Calculated properties

GeHfS (I4/mmm) by r2SCAN -> imaginary dielectric function ε2 (interband only) at 0.5 eV 7.1, imaginary dielectric function ε2 (interband only) at 0.75 eV 4.7, imaginary dielectric function ε2 (interband only) at 1 eV 4.8, imaginary dielectric function ε2 (interband only) at 1.25 eV 5.9, imaginary dielectric function ε2 (interband only) at 1.5 eV 6.6, imaginary dielectric function ε2 (interband only) at 2 eV 7.9
Cu2SSe2Sn (Cmc21) by r2SCAN -> imaginary dielectric function ε2 (interband only) at 3 eV 6.2, imaginary dielectric function ε2 (interband only) at 5 eV 7.4
Ga5LaRh2 (Immm) by r2SCAN -> imaginary dielectric function ε2 (interband only) at 0.5 eV 46, imaginary dielectric function ε2 (interband only) at 0.75 eV 36, imaginary dielectric function ε2 (interband only) at 1 eV 33, imaginary dielectric function ε2 (interband only) at 1.25 eV 28, imaginary dielectric function ε2 (interband only) at 1.5 eV 24, imaginary dielectric function ε2 (interband only) at 2 eV 18
CaGaMgPt (Cmc21) by r2SCAN -> imaginary dielectric function ε2 (interband only) at 0.5 eV 44, imaginary dielectric function ε2 (interband only) at 0.75 eV 40, imaginary dielectric function ε2 (interband only) at 1 eV 41, imaginary dielectric function ε2 (interband only) at 1.25 eV 25, imaginary dielectric function ε2 (interband only) at 1.5 eV 21, imaginary dielectric function ε2 (interband only) at 2 eV 10
Pt4Sc5Sn (P4/mmm) by r2SCAN -> imaginary dielectric function ε2 (interband only) at 3 eV 6.4, imaginary dielectric function ε2 (interband only) at 5 eV 16
InLaSr2 (P4mm) by r2SCAN -> imaginary dielectric function ε2 (interband only) at 3 eV 5.3, imaginary dielectric function ε2 (interband only) at 5 eV 3.0
Li2MgTl (Fm-3m) by r2SCAN -> imaginary dielectric function ε2 (interband only) at 3 eV 6.8, imaginary dielectric function ε2 (interband only) at 5 eV 3.0
TiNbCu2Si4 (P4mm) by r2SCAN -> imaginary dielectric function ε2 (interband only) at 3 eV 19, imaginary dielectric function ε2 (interband only) at 5 eV 14
LaY2MgO (P4/mmm) by r2SCAN -> imaginary dielectric function ε2 (interband only) at 0.5 eV 40, imaginary dielectric function ε2 (interband only) at 0.75 eV 26, imaginary dielectric function ε2 (interband only) at 1 eV 21, imaginary dielectric function ε2 (interband only) at 1.25 eV 18, imaginary dielectric function ε2 (interband only) at 1.5 eV 20, imaginary dielectric function ε2 (interband only) at 2 eV 22
CaPtRh (Imma) by r2SCAN -> imaginary dielectric function ε2 (interband only) at 3 eV 9.1, imaginary dielectric function ε2 (interband only) at 5 eV 5.3
NbCoIrAl (F-43m) by r2SCAN -> imaginary dielectric function ε2 (interband only) at 3 eV 32, imaginary dielectric function ε2 (interband only) at 5 eV 13
MnTa3 (Immm) by r2SCAN -> imaginary dielectric function ε2 (interband only) at 0.5 eV 29, imaginary dielectric function ε2 (interband only) at 0.75 eV 32, imaginary dielectric function ε2 (interband only) at 1 eV 35, imaginary dielectric function ε2 (interband only) at 1.25 eV 40, imaginary dielectric function ε2 (interband only) at 1.5 eV 38, imaginary dielectric function ε2 (interband only) at 2 eV 30